[r2SCAN] AuZn [P213]: average Au Bader charge = -0.59 e, average Zn Bader charge = 0.59 e
[r2SCAN] IrRbCs₂O₆ [Fm3̄m]: average Cs Bader charge = 0.91 e, average Rb Bader charge = 0.87 e, average Ir Bader charge = 2.76 e, average O Bader charge = -0.91 e
[r2SCAN] Sr2AuZn3 [Fmmm]: average Sr Bader charge = 1.38 e, average Au Bader charge = -1.30 e, average Zn Bader charge = -0.48 e
[r2SCAN] Al₂Pd₅ [Ibam]: average Pd Bader charge = -0.76 e, average Al Bader charge = 1.91 e
[r2SCAN] Pt₃Li₄O₈ [R3̄m]: average Li Bader charge = 0.90 e, average Pt Bader charge = 1.58 e, average O Bader charge = -1.04 e
[r2SCAN+U] NiLiF₄ [C2/m]: average Li Bader charge = 0.92 e, average Ni Bader charge = 1.75 e, average F Bader charge = -0.67 e
[r2SCAN] AlCuIrTa [F4̄3m]: average Ta Bader charge = 1.40 e, average Ir Bader charge = -2.87 e, average Cu Bader charge = -0.38 e, average Al Bader charge = 1.86 e
[r2SCAN+rVV10] TiK₂TeSe₂ [Cmcm]: average K Bader charge = 0.82 e, average Ti Bader charge = 1.65 e, average Te Bader charge = -1.07 e, average Se Bader charge = -1.11 e
[r2SCAN] La2Pd4GaAl [P-3m1]: average La Bader charge = 1.55 e, average Pd Bader charge = -1.16 e, average Ga Bader charge = 0.18 e, average Al Bader charge = 1.34 e
[r2SCAN] SrNb2V2O11 [Cm]: average Sr Bader charge = 1.70 e, average Nb Bader charge = 2.95 e, average V Bader charge = 2.28 e, average O Bader charge = -1.11 e
[r2SCAN] BiAg₂TeO₆ [R3̄]: average Ag Bader charge = 0.76 e, average Bi Bader charge = 2.19 e, average Te Bader charge = 3.37 e, average O Bader charge = -1.18 e
[r2SCAN+U] TiBa₂O₃F [P4/nmm]: average Ba Bader charge = 1.55 e, average Ti Bader charge = 2.00 e, average O Bader charge = -1.41 e, average F Bader charge = -0.88 e
[r2SCAN] Ag₂La₃N [Cmmm]: average La Bader charge = 1.24 e, average Ag Bader charge = -0.95 e, average N Bader charge = -1.82 e
[r2SCAN] In₃Pt₂Sr [Cmcm]: average Sr Bader charge = 1.36 e, average Pt Bader charge = -1.13 e, average In Bader charge = 0.30 e
[r2SCAN] CuYBaS₃ [Cmcm]: average Ba Bader charge = 1.49 e, average Y Bader charge = 2.01 e, average Cu Bader charge = 0.40 e, average S Bader charge = -1.30 e
[r2SCAN] IrHf₆Sb₂ [P6̄2m]: average Hf Bader charge = 1.09 e, average Ir Bader charge = -2.83 e, average Sb Bader charge = -1.86 e
[r2SCAN] Pt₂MnHf₆ [Amm2]: average Hf Bader charge = 1.10 e, average Mn Bader charge = -1.97 e, average Pt Bader charge = -2.33 e
[r2SCAN] AuBa₄ [Pm3̄m]: average Ba Bader charge = 0.45 e, average Au Bader charge = -1.79 e
[r2SCAN] ZrV4Ru5 [P4/mmm]: average Zr Bader charge = 1.31 e, average V Bader charge = 1.13 e, average Ru Bader charge = -1.16 e
[r2SCAN+rVV10] Ce₂TeS₂ [P3̄m1]: average Ce Bader charge = 1.84 e, average Te Bader charge = -1.21 e, average S Bader charge = -1.24 e
[r2SCAN] Fe₂Na₂OSe₂ [I4/mmm]: average Na Bader charge = 0.85 e, average Fe Bader charge = 1.12 e, average O Bader charge = -1.37 e, average Se Bader charge = -1.29 e
[r2SCAN] Ru₅TaHf₂B₂ [P4/mbm]: average Hf Bader charge = 1.75 e, average Ta Bader charge = 1.27 e, average Ru Bader charge = -0.82 e, average B Bader charge = -0.35 e
[r2SCAN] RhAs2O6 [C2/m]: average Rh Bader charge = 1.24 e, average As Bader charge = 2.85 e, average O Bader charge = -1.16 e
[r2SCAN] In₂Zn₂Ba₃Ge₄ [P3̄m1]: average Ba Bader charge = 1.27 e, average Zn Bader charge = -0.08 e, average In Bader charge = 0.36 e, average Ge Bader charge = -1.09 e